At the PET-OMat-S (machine-learned potential) level, scheelite-type strontium tungstate (+4.5% [001]/[100] shear strain) shows an energy relative to the unstrained structure of 2.530 meV per atom and a σ$_{shear}$ of 1.149 GPa.
At the PET-MAD-S 1.6+D3(BJ) (machine-learned potential) level, gold(III) chloride (space group P2$_1$/c) (-1.5% strain applied along the [100] axis) shows an energy relative to the unstrained structure of 0.492 meV per atom and a σ (uniaxial, tension positive) of -0.450 GPa.
At the PET-OMat-S (machine-learned potential) level, titanium indium arsenide (Ti$_4$InAs$_3$) (space group P6$_3$/mmc) (biaxial ε$_∥$ = +3%, (11$\bar{2}$0) plane) shows an energy relative to the unstrained structure of 13.08 meV per atom and a half-trace of the in-plane stress tensor (compression negative) of 3.811 GPa.
At the DFT (PBEsol) level, BaSbAs (space group P2$_1$/m) (+0.5% strain applied along the [001] axis) shows an energy relative to the unstrained structure of 0.101 meV per atom and a σ (uniaxial, tension positive) of 0.229 GPa.
At the PET-OMAD-S (machine-learned potential) level, Ba3In2O6 (space group I4/mmm) (-1.5% uniaxial strain along [100]) shows an energy relative to the unstrained structure of 0.788 meV per atom and a σ (uniaxial, tension positive) of -0.941 GPa.
At the MACE-MPA-0 (machine-learned potential) level, Sc4PAsBi2 (space group P2/m) (-1% biaxial strain in the (010) plane) shows an energy relative to the unstrained structure of 1.983 meV per atom and a half-trace of the in-plane stress tensor (compression negative) of -1.400 GPa.
According to MACE-MPA-0 (machine-learned potential), HfPd2In (space group P4/mmm) (+1.6% biaxial strain in the (001) plane) has an energy relative to the unstrained structure of 4.786 meV per atom and a half-trace of the in-plane stress tensor (compression negative) of 2.599 GPa.
According to DFT (r2SCAN), InBPSb (space group P3m1) (-3.6% strain applied along the [1$\bar{1}$00] axis) has an energy relative to the unstrained structure of 12.51 meV per atom and a σ (uniaxial, tension positive) of -4.994 GPa.